1. Ag6Pd (R-3m, #166): r2SCAN formation energy -0.01 eV per atom
2. Ga5PdRu4 (P4/mmm, #123): WC formation energy -0.36 eV per atom